substitutional nitrogen impurity (N_O) in low-density (5.24 g cm⁻³) amorphous InGaZnO4, first shell of the O site before the defect is introduced: Ga at 1.83 Å, Zn at 1.98 Å, In at 2.05 Å | DD-PBE0 (remark: a learned potential made the glass; not checked against measurements, and a related check on crystals missed; one site in one model) | reaction energy of filling the O vacancy (negative if favourable) (from ½N2, charge 0 when empty and -1 when filled, Fermi level at the conduction band minimum): 0.20 eV | reaction energy of filling the O vacancy (negative if favourable) (from ½N2, charge +2 when empty and -1 when filled, Fermi level at the conduction band minimum): -1.99 eV